{"formula": "KAg6F3", "sg": "R-3m", "case": "no spin", "xc": "r2SCAN", "E_f [eV atom⁻¹]": -1.04}
{"formula": "calcium dicarbide", "sg": "No. 139", "xc": "a fit to the RPA's screening (on r2SCAN's bands)", "inverse screening length μ [Å⁻¹]": 1.35}
{"formula": "ScPtAl", "sg": "No. 194", "xc": "r2SCAN", "average volume per atom [Å³/atom]": 17.1}
{"formula": "Ba₂InBSe₅", "sg": "No. 26", "xc": "HSE06", "theoretical minimum vertical gap between the valence and conduction bands [eV]": 2.44}
{"formula": "PtCOCl₂", "sg": "No. 2", "xc": "r2SCAN+D4", "position of the strongest infrared absorption line [cm^-1]": 2146, "band strength A of the most intense infrared absorption [km/mol per formula unit]": 1090, "summed intensity of all IR-active modes per unit volume [km/mol per Å³]": 11.91, "maximum phonon frequency ω_max at the Gamma point (no NAC) [cm^-1]": 2168}
{"formula": "K2FeAuF6", "sg": "I4/mmm", "xc": "r2SCAN+U", "crystallographic density D_x [g/cc]": 4.36}
{"formula": "Pr₂NiO₄", "sg": "No. 139", "xc": "r2SCAN+U", "crystallographic density D_x [g/cc]": 7.28, "decomposition energy (negative if stable) [meV atom⁻¹]": 22}
{"formula": "Na(PF₆)Ar", "sg": "No. 216", "xc": "PBE", "E_f [eV atom⁻¹]": -2.35}
{"formula": "EuBPO5", "sg": "P3121", "xc": "r2SCAN", "average volume per atom [Å³/atom]": 11.6}
{"formula": "Ta₂O₄TeI", "sg": "No. 8", "xc": "r2SCAN", "E_f [eV atom⁻¹]": -2.27}
{"formula": "KBF4", "sg": "Cmcm", "lab value": "KBF4 (orthorhombic, Pnma): density 2.505 g/cm³", "xc": "r2SCAN0", "theoretical minimum vertical gap between the valence and conduction bands [eV]": 11.55, "crystallographic density D_x [g/cc]": 2.25, "decomposition energy (negative if stable) [meV atom⁻¹]": 19}
{"formula": "Tl3TaSe4", "sg": "I-43m", "xc": "r2SCAN", "crystallographic density D_x [g/cc]": 7.27, "decomposition energy (negative if stable) [meV atom⁻¹]": -61, "atomization energy per atom [eV atom⁻¹]": 3.75}
{"formula": "YMnSi", "sg": "No. 129", "case": "transition: Néel", "lab value": "Curie-Weiss temperature 280 K (PbFCl type, sample synthesized at 1300 C and 1.0 GPa)", "xc": "PBE linear response", "Curie-Weiss temperature from linear response [K]": 616}
{"formula": "Cs2PdSb2", "sg": "P4/mmm", "xc": "r2SCAN", "crystallographic density D_x [g/cc]": 4.70, "decomposition energy (negative if stable) [meV atom⁻¹]": 143, "atomization energy per atom [eV atom⁻¹]": 2.60}
{"formula": "CsNiF₄", "sg": "No. 123", "xc": "r2SCAN+U", "maximum local moment m_max [μB]": 0.88, "μ_0M [T]": 0.00, "energy of the lowest non-ferromagnetic order relative to the ferromagnetic state [meV per magnetic atom]": -7}
{"formula": "Li₇Rh", "sg": "No. 11", "xc": "r2SCAN", "E_f [eV atom⁻¹]": -0.02}